{"formula": "clean Cu(111) vs. amorphous SiO2 with 4.1 OH/nm²", "case": "initial uptake of HfCl4 after the inhibitor benzotriazole (100 Pa; a full layer wherever it stays), P_prec = 10 Pa", "xc": "transition-state theory on optB88-vdW//r2SCAN+rVV10 (no better than guessing on published processes)", "remark": "r2SCAN+rVV10 missed its lab check on sticking probabilities; first steps on ideal surfaces, not a film's selectivity; one patch of a glass that a learned potential made; the limits are for a further step that takes 1 s or no time; the slab has a lower form; this approach missed its lab check on selectivity; uptake on Cu(111) is rough; uptake on SiO2 may be too low", "lower limit of log10 of the uptake-rate ratio Cu(111)/SiO2 at 150 °C": -43.3, "lower limit of log10 of the uptake-rate ratio Cu(111)/SiO2 at 250 °C": -37.1, "lower limit of log10 of the uptake-rate ratio Cu(111)/SiO2 at 350 °C": -33.1, "upper limit of log10(R_Cu(111)/R_SiO2) for uptake at 150 °C": -30.9, "upper limit of log10(R_Cu(111)/R_SiO2) for uptake at 250 °C": -24.8, "upper limit of log10(R_Cu(111)/R_SiO2) for uptake at 350 °C": -20.8}